First-principles data

## perovskite superlattice with SrTiO3 and LaScO3 layered parallel to the (001) plane, alternating 1 and 1 cation layers, stress-free, SG Pc (No. 7), pseudocubic a ≤ b, single-domain, T = 0 K, clamped lattice
r2SCAN+rVV10 with PBEsol's Born charges and ε∞ results
remark: this method missed its lab check; the cell is polar, so this may be a frozen ferroelectric's response; omits the quantum motion that keeps real SrTiO3 non-polar
smallest principal value of the zero-frequency dielectric tensor: 32.4
second-largest eigenvalue of the total (electronic + ionic) dielectric tensor: 49.5
highest principal value of the static permittivity tensor: 54.7

## amorphous ternary oxide containing indium and gallium in a mole ratio of 1 to 5, Ga atom (bonded to 5 O; to 4 O without the defect; 2.77 Å from the defect) at interstitial H (charge -1; as a hydroxyl; nearest metals Ga at 2.4 Å, Ga at 2.7 Å, In at 2.7 Å, Ga at 2.8 Å and In at 3.2 Å)
HSE06 on r2SCAN geometries results
remark: such values missed their lab check; a learned potential made the glass; it may ionize in a larger cell; metals trap two of the electrons, and in HSE06 such forms are almost never as stable as charge +1
⁷¹Ga NMR quadrupolar coupling parameter C_Q: -22.1 MHz

## polar orthorhombic (Pca21) ZrO2 with In on 6.25% of the cation sites and compensating vacancies on 1.56% of the O sites, (001) layer under equibiaxial strain of +2%, one Zr30In2O63 special quasi-random cell, domain-wall-free switching with interchange of spacer and polar sublayers
HSE06 on r2SCAN+rVV10 geometries results
remark: the band's highest image may be no saddle
calculated Eg (at the transition state): 4.9 eV

## silicon-rich hydrogenated amorphous silicon nitride (SiN:H) with 13% H (modelled as Si52N56H16), reaction Si-Si + NH3 → Si-NH2 + H-Si of one molecule with one Si-Si bond, at one 2.37 Å bond picked for a low product, with the attacked Si bonded to 3 N and 1 Si, and the leaving Si to 3 N and 1 Si at angles of 98°, 98° and 117° to the bond
PBE0-D3(BJ) on r2SCAN+rVV10 geometries results
remark: barely checked against measurements; the glass is a bond-switching model; other bonds change too; probably about 0.2 eV too low, to judge by coupled cluster on molecules
relative TS energy ΔETS (w.r.t. the gas-phase reactant and guest-free glass): 2.97 eV